DFT results

compound, space group, system, functional, isotropic ¹³C hyperfine coupling a [MHz], axial ¹³C hyperfine coupling b (A∥ = a + 2b) [MHz], net spin on the atom (in its Voronoi cell) [electrons]
4H-SiC, P63mc, "P on Si's site next to a vacancy of C, 4H polytype, charge 0, spin 1/2, on the quasi-cubic site of C and the quasi-cubic site of Si, about Cs symmetry, nucleus: C with 1 P at 1.86 Å and 3 Si at 1.89 to 1.91 Å, 4.78 Å from the atom with the most spin", PBEsol on HSE06 geometries, 7.73, 1.87, 0.019